Simulation summary

* Sc4TiN4 (I4/m), (100) slab, 3.5 Å film: DFT (r2SCAN) density of states within about 0.2 eV of the Fermi level 0.611 states/eV per atom
* YZrGe, (100) film, about 8 Å thick (on the ordered crystal's own axes): HISS density of states within about 0.2 eV of the Fermi level 0.734 states/eV per atom
* MoIr, (110) film, about 10 Å thick ({100} on the underlying cubic axes): DFT (r2SCAN) density of states within about 0.2 eV of the Fermi level 0.882 states/eV per atom
* Ru3RhPt2 (P3m1), (11-20) surface, 4.1 Å film: DFT (PBEsol) (remark: doubtful) density of states within about 0.2 eV of the Fermi level 1.669 states/eV per atom